Calculated properties

C4H4GaI3N2 (space group P-1, #2) by r2SCAN+rVV10 -> harmonic average of the effective mass of holes over crystal directions 1.998 m_0
BaCdIrZn6 (space group P3m1) by DFT (PBEsol) -> density of states within about 0.2 eV of the Fermi energy 0.439 states/eV per atom
KCN (space group R3m, #160), 10 GPa by BLYP -> harmonic average of the effective mass of holes over crystal directions 3.247 m_0
SbSe2 (space group C2/m, #12), (001) biaxial strain, ε∥ = +2%, ε⊥ = 0 by r2SCAN+D3(BJ) -> harmonic average of the effective mass of holes over crystal directions 0.243 m_0, strain energy Es 7.064 meV/atom, mean in-plane stress (negative in compression) 1.982 GPa
CrNb2Ti2N5 (space group R-3m, #166), R-3m atomic arrangement with 29% mixed pairs by HISS -> maximum atom-resolved spin moment 2.485 μB
Cu7Ag (space group R-3m, #166) by SevenNet-l3i5 (machine-learned potential) -> C44 31.72 GPa, Poisson's ratio (Voigt–Reuss–Hill average) 0.376, speed of sound (longitudinal, polycrystalline) 4.492 km s⁻¹, aggregate shear-wave velocity VS 2.005 km s⁻¹, Debye temperature from elastic constants 288.4 K
SnHfSe4 (space group P-3m1, #164), (0001) in-plane biaxial strain of +2% by optB88-vdW -> V/N 27.4 Å3/atom
CuNpPO (space group P4/nmm, #129), +0.8% axial strain in the [001] direction by DFT (r2SCAN) -> magnetic moment 0.78 μB per atom